With DFT-r2SCAN, we obtain for a (211)-oriented tetragonal Mo2MnB2 surface (P4/mbm) a work function Φ of 4.39 eV. Calculations on a (013)-oriented orthorhombic Ti3Ru surface (Immm) with DFT-r2SCAN yield a work function Φ of 3.56 eV. Calculations on a (111)-oriented monoclinic Ba3RuO6 surface (P21/c) with DFT-r2SCAN yield a work function Φ of 4.51 eV. With DFT-r2SCAN, we obtain for a (11-20)-oriented hexagonal Ti5CuSb3 surface (P63/mcm) a work function Φ of 4.29 eV. Calculations on a (111)-oriented orthorhombic Zr3Fe4Sn4 surface (Pnma) with DFT-r2SCAN yield a work function Φ of 4.06 eV. Calculations on a (101)-oriented tetragonal V8Ga surface (I4/mmm) with DFT-r2SCAN yield a work function Φ of 3.61 eV. With DFT-r2SCAN, we obtain for the (0001) surface of Hf5Ge3 (P63/mcm) a work function Φ of 3.45 eV. Calculations on a (11-20)-oriented hexagonal LaCo4B surface (P6/mmm) with DFT-r2SCAN yield a work function Φ of 3.67 eV. Calculations on a (11-20)-oriented trigonal ScRh3Al2 surface (P-3m1) with DFT-r2SCAN yield a work function Φ of 4.37 eV. With DFT-r2SCAN, we obtain for a (11-20)-oriented hexagonal Y2OsGa3 surface (P63/mmc) a work function Φ of 3.71 eV. With DFT-r2SCAN, we obtain for a (11-22)-oriented trigonal Ti9O2N4 surface (P-3c1) a work function Φ of 3.66 eV. Calculations on a (20-1)-oriented monoclinic Ni4Au2Si7 surface (C2/m) (non-spin-polarized) with DFT-r2SCAN yield a work function Φ of 4.94 eV. With DFT-r2SCAN, we obtain for the (100) surface of LaPdPtGa2 (P4/nmm) a work function Φ of 3.93 eV. With DFT-r2SCAN, we obtain for the (013) surface of HfVMo (Imma) a work function Φ of 3.91 eV. With DFT-r2SCAN, we obtain for the (314) surface of MnFe7 (I4/mmm) a work function Φ of 4.05 eV. Calculations on a (111)-oriented cubic Co2TaGa surface (Fm-3m) with DFT-r2SCAN yield a work function Φ of 4.75 eV. With DFT-r2SCAN, we obtain for a (01-18)-oriented rhombohedral Ti3WC4 surface (R-3m) a work function Φ of 3.96 eV. Calculations on the (110) surface of TiRh (P4/mmm) with DFT-r2SCAN yield a work function Φ of 4.26 eV. Calculations on a (001)-oriented tetragonal Mg2Ni2H5 surface (P4/mmm) (non-spin-polarized) with DFT-r2SCAN yield a work function Φ of 3.52 eV. With DFT-r2SCAN, we obtain for a (013)-oriented orthorhombic TiCuSi surface (Pnma) a work function Φ of 4.32 eV. Calculations on the (01-15) surface of Sc3Fe7B2 (R-3m) with DFT-r2SCAN yield a work function Φ of 3.71 eV. With DFT-r2SCAN, we obtain for a (010)-oriented monoclinic Fe4AlGe surface (C2/m) a work function Φ of 4.55 eV. Calculations on a (310)-oriented tetragonal La4In surface (I4/m) with DFT-r2SCAN yield a work function Φ of 2.84 eV. Calculations on a (110)-oriented tetragonal Ti5CuSb2 surface (I4/mcm) with DFT-r2SCAN yield a work function Φ of 4.19 eV. With DFT-r2SCAN, we obtain for a (113)-oriented orthorhombic Fe3Al2Si4 surface (Cmcm) (non-spin-polarized) a work function Φ of 4.57 eV. Calculations on a (11-23)-oriented NiAs-type MnSb surface with DFT-r2SCAN yield a work function Φ of 4.40 eV. With DFT-r2SCAN, we obtain for a (11-26)-oriented hexagonal HfTa2B6 surface (P6/mmm) a work function Φ of 4.11 eV. With DFT-r2SCAN, we obtain for a (112)-oriented tetragonal TiW7 surface (P4/mmm) a work function Φ of 4.81 eV. With DFT-r2SCAN, we obtain for a (100)-oriented tetragonal MnGaSi surface (P4/nmm) a work function Φ of 4.71 eV. With DFT-r2SCAN, we obtain for a (100)-oriented cubic TiMnFe4 surface (F-43m) a work function Φ of 4.11 eV. Calculations on a (100)-oriented cubic CaCuBi surface (F-43m) with DFT-r2SCAN yield a work function Φ of 3.42 eV. With DFT-r2SCAN, we obtain for a (130)-oriented orthorhombic Mo3CoB3 surface (Cmcm) (non-spin-polarized) a work function Φ of 4.78 eV.